compound	system	method	length of the Si–P bond to the leaving group [Å]	absolute value of the imaginary frequency [cm^-1]	r(Si–F, forming) [Å]	angle between the forming bond and the leaving-group bond [deg]
first transition state in the aqueous cleavage of the Si-P bond of SiH2(OH)-PH2 (a cluster model of phosphorus-doped silicon) by F⁻ with NH4⁺	3 further explicit waters, etchant at 1 mol/L, its parts already together, associative path; at this point: Si-F forms	B3LYP-D4/C-PCM	2.269	123	2.201	81